Calculated properties

According to r2SCAN+rVV10, a shorted capacitor of polar (Pca21) Hf0.5Zr0.5O2 (001) between Ti-ended TiN(111) electrodes (8 cation planes thick, ordered alloy, rock-salt TiN strained to fit the film, abrupt single-domain model, polarization counted from cubic fluorite, polarized from bottom to top, with one O vacancy between cation planes 3 and 4 from the bottom, on a site that is threefold in the bulk, one per 79 Å², neutral cell, planes counted from the interface that the polarization points away from) (remark: not checked against measurements; the film became distorted at an interface) has a local density of states at the Fermi energy in cation plane 7 of 0.059 per eV per cation and a local density of states at the Fermi energy in cation plane 8 of 0.32 per eV per cation.
At the r2SCAN+rVV10 level, a shorted capacitor of polar (Pca21) Hf0.5Zr0.5O2 (001) between Mo(110) electrodes (8 cation planes thick, ordered alloy, bcc Mo strained to fit the film, abrupt single-domain model, polarization counted from cubic fluorite, with 1/2 O removed for each outermost cation at its top interface, polarized away from the top interface, planes counted from the interface that the polarization points away from) (remark: not checked against measurements) shows a local density of states at the Fermi energy in cation plane 7 of 0.0077 per eV per cation and a local density of states at the Fermi energy in cation plane 8 of 0.16 per eV per cation.